Simulation summary

CsCaAs (space group P4/nmm, tetragonal) by PBEsol -> enthalpy of formation -0.89 eV per atom
VPt5 (space group P4/mmm, tetragonal) by TM -> DOS within ~0.2 eV of E_F 1.161 states/eV per atom
TaRhRu2 (space group I-4m2, tetragonal), constrained to the TaRhCu2 lattice by r2SCAN -> electrical resistivity at 300 K 13.5 uOhm cm
AlGaPSb (space group Cc, monoclinic) by MS2 (remark: doubtful: it includes the strain energy of another functional's geometry) -> enthalpy of formation -0.35 eV per atom
MgWRu2 (space group P4/mmm) by HSE06 -> DOS within ~0.2 eV of E_F 0.267 states/eV per atom, ⟨v_F⟩ 4.714 10⁵ m/s
LuSbTe (space group I4/mmm, tetragonal) by HSE06 -> lowest optical phonon frequency at Γ (imaginary shown as negative) -101.2 cm⁻¹
Ca4As2ClBr (space group P2/m) by HSE12s -> conduction-band effective mass 0.33 m0
CsScS2 (space group P63/mmc), -3% uniaxial strain along [1-100] by LDA -> volume 23.7 Å^3/atom
Cd2PbZnSe4 (space group I-42m, tetragonal) by PBEsol+U -> volume 28.5 Å^3/atom
Ni2CuSi (space group I4/mmm, tetragonal) by r2SCAN -> volume 10.7 Å^3/atom
TiS (space group Cmcm) by MACE-MPA-0 (machine-learned potential) -> enthalpy of formation -1.45 eV per atom [experimental value: TiS (hexagonal, P63/mmc): formation enthalpy = -269 kJ/mol (298 K)]
CoNiGeSi3 (space group R3m, rhombohedral), +0.8% [0001] uniaxial strain by SevenNet-l3i5 (machine-learned potential) -> strain energy 0.272 meV per atom, tension-positive uniaxial stress 0.793 GPa
Pb3Sn3SeS5 (space group Cm, monoclinic), under biaxial strain of -1.5% in the (100) plane by PBEsol (remark: without LO-TO splitting) -> maximum zone-center phonon frequency (no LO-TO splitting) 226 cm⁻¹
CsRb2KH4 (space group Cmmm, orthorhombic) by WC -> calculated lowest direct bandgap 2.510 eV
ZnIn2SnO6 (space group R-3, rhombohedral) by PBEsol -> reciprocal of the direction-averaged inverse hole effective mass 1.486 m0, isotropic shear modulus μ (Hill approximation) 57.22 GPa, E_VRH 150.6 GPa, elastic tensor component C11 251.2 GPa, elastic tensor component C12 126.0 GPa
Y2Co2RhSi (space group C2/m, monoclinic) by r2SCAN -> DOS within ~0.2 eV of E_F 0.755 states/eV per atom, isotropic shear modulus μ (Hill approximation) 52.92 GPa, E_VRH 141.4 GPa, Poisson's ratio from the Hill-averaged bulk and shear moduli 0.336, longitudinal sound velocity v_l (polycrystalline) 5.349 km s⁻¹, speed of sound (shear waves, polycrystal) 2.661 km s⁻¹